Computed values

Within HSE06 hybrid DFT, a C vacancy near the interface of SiO2 on 4H-SiC(11-20) (on the 4H-SiC side, 3.8 Å from interface 2, site with 4 Si nearest neighbors) (remark: one site in one model; includes a wider rearrangement of the stack; this method missed its lab check) is found to have an Et − Ev (+2/0), 4H-SiC of 1.19 eV, a +2/0 transition level below the CBM of 4H-SiC of 1.95 eV, a defect level (+2/0) above EV of a-SiO2 of 3.31 eV and a thermodynamic transition level (+2/0), energy below the conduction band minimum of amorphous SiO2 of 4.16 eV.